Q: What does r²SCAN give for L12 TiCo3 (+3% biaxial strain in the (110) plane, other dimensions held) (remark: doubtful)?
A: The magnetic moment is 0.7 μB per atom.

Task: estimate the HSE06 result for Mn1 Se1 (P63mc) (remark: not the ground state).
Answer: magnetic moment 2.5 μB per atom

Q: What does HSEsol give for Cr2 Cu2 S5 Sr2 Te1 (Pm) (on the lattice of Ba2Cu2Cr2TeS5)?
A: The magnetic moment is 0.5 μB per atom.

Task: estimate the PBEsol result for Ge4 Mn6 Si1 Sn1 (P6/mmm).
Answer: magnetic moment 0.9 μB per atom

Task: estimate the r²SCAN result for Co1 Ga1 Nb1 Ru1 (F-43m).
Answer: magnetic moment 0.3 μB per atom

Q: What does rev-vdW-DF2 give for Co4 W1 (I4/m)?
A: The magnetic moment is 0.7 μB per atom.

Q: What does LMBJ give for La1 Mn1 O6 Sb1 (P312)?
A: The magnetic moment is 0.3 μB per atom.

Q: What does r²SCAN give for Fe4 Ni3 Pt1 (C2) (+1.5% uniaxial strain along [100])?
A: The magnetic moment is 1.8 μB per atom.

Q: What does PBEsol give for Sb1 Se3 Sm4 (I4/mmm) (-2% biaxial strain in the (001) plane)?
A: The magnetic moment is 2.9 μB per atom.

Task: estimate the BLYP result for Mn1 Sn1 Te4 Tl2 (I-42m) (+1% biaxial strain in the (001) plane).
Answer: magnetic moment 0.0 μB per atom

Task: estimate the PBEsol result for Ba2 Ni1 P2 (I4/mmm).
Answer: magnetic moment 0.2 μB per atom

Task: estimate the rev-vdW-DF2 result for Pu3Pb (P4mm).
Answer: magnetic moment 0.0 μB per atom

Q: What does PBEsol give for Ag2 Au5 Mn1 (I4/mmm)?
A: The magnetic moment is 0.5 μB per atom.

Task: estimate the r²SCAN result for Ge2 Ni2 Ru1 W1 (P4mm).
Answer: magnetic moment 0.3 μB per atom

Q: What does WC give for Fe2InSe2 (I4/mmm)?
A: The magnetic moment is 1.1 μB per atom.

Q: What does HSE06 give for Hf3 S4 Te4 V1 (P3m1) (+3.6% shear strain between [11-20] and [0001])?
A: The magnetic moment is 0.1 μB per atom.